Y4RhTe2Se (P2/m); r²SCAN+rVV10; permittivity at 633 nm (ε1) 8.9; permittivity at 633 nm (ε2) 4.5
Cs4AgBr2Cl (P2/m); r²SCAN+rVV10; electron density of states mass 1.1 m_e; effective density of conduction states at 300 K 2.7e+19 per cm³; distance to the next conduction band 0.38 eV; hole mass 3.2 m_e; hole density of states mass 4.5 m_e; effective density of valence states at 300 K 2.4e+20 per cm³
tetragonal barium indium arsenide (BaIn2As) (P4mm, tetragonal); r²SCAN+rVV10; band centre from the Fermi level (filled shells, As 4s) -10.60 eV; electrons per atom (filled shells, As 4p) 4.1; band centre from the Fermi level (filled shells, As 4p) -2.64 eV
trigonal cesium thallium magnesium bromide (CsTlMgBr6) (P312, trigonal); r²SCAN+rVV10; mean Bader basin volume (Cs) 39.6 Å³; mean Bader basin volume (Tl) 19.4 Å³; mean Bader basin volume (Mg) 5.9 Å³; mean Bader basin volume (Br) 39.8 Å³
tetragonal CaFS2Sb (P4/nmm, tetragonal); r²SCAN+rVV10; gap slope with pressure -39.1 meV/GPa; calculated gap slope with log volume 2.20 eV; calculated least direct gap slope with log volume 2.20 eV; hydrostatic bulk modulus 56.4 GPa
C6I2F4 (P21/c); r²SCAN + spin-orbit coupling; valence spin splitting 0.00 meV; valence spin splitting coefficient α 0.00 eV Å; conduction spin splitting 0.00 meV; conduction spin splitting coefficient α 0.00 eV Å
orthorhombic bismuth copper hafnium sulfide (BiCuHfS4) (Imma, orthorhombic); r2SCAN meta-GGA; shear modulus 33.4 GPa; Young's modulus 86.4 GPa; Poisson ratio 0.29; density 6.21 g/cm³; hydrostatic bulk modulus 69.2 GPa; universal anisotropy index 0.24
monoclinic LiCmO2 (P2_1/c, monoclinic); HSE06 hybrid DFT; calculated least direct gap 4.82 eV; calculated band gap with spin-orbit coupling 4.36 eV